According to r2SCAN+rVV10 with HSE06 band edges, a CaTi$_2$O$_4$(001) (Cmcm)/CdTe(100) (F$\bar{4}$3m) stack (remark: this method failed a lab check: a barrier's change between two metals on one substrate) has an n-SBH of -0.15 eV and a p-SBH of 1.44 eV.
According to r2SCAN with HSE06 band edges, the FeNi$_3$/diamond(001) contact (remark: this method failed its lab check) has an n-SBH of 4.47 eV and a p-SBH of 0.83 eV.
At the r2SCAN with hybrid band edges level, amorphous B0.9Ti0.1O1.55 on GaAs (remark: a learned potential made the glass; this method failed its lab check) shows a conduction-band offset ΔE$_c$ (B$_{0.9}$Ti$_{0.1}$O$_{1.55}$ relative to GaAs) of 2.68 eV and a valence-band offset ΔE$_v$ (hole barrier) of 4.761 eV.
At the r2SCAN with HSE06 band edges level, LaIr5 on 3C-SiC(110) (remark: this method failed its lab check) shows an n-SBH of 0.88 eV and a p-SBH of 1.34 eV.
According to r2SCAN+rVV10 with HSE06 band edges, a TiN(100) (Fm$\bar{3}$m)/YAlO$_3$(001) (Pnma) stack (remark: this method failed a lab check: a barrier's change between two metals on one substrate) has an n-SBH of 2.75 eV and a p-SBH of 4.61 eV.
At the r2SCAN with HSE06 band edges level, Pt3In on Ge(111) (remark: this method failed its lab check) shows an n-SBH of 0.71 eV and a p-SBH of -0.05 eV.
According to r2SCAN+rVV10 with HSE06 band edges, a LaCu$_2$(0001) (P6/mmm)/Ta$_2$O$_5$(100) (C2/c) stack (remark: this method failed a lab check: a barrier's change between two metals on one substrate) has an n-SBH of 0.36 eV and a p-SBH of 4.33 eV.
At the r2SCAN+rVV10 with HSE06 band edges level, a Nb$_3$Te(100) (Pm$\bar{3}$n)/Sr$_3$P$_4$(010) (Fdd2) stack (remark: this method failed a lab check: a barrier's change between two metals on one substrate) shows an n-SBH of 0.36 eV and a p-SBH of 1.14 eV.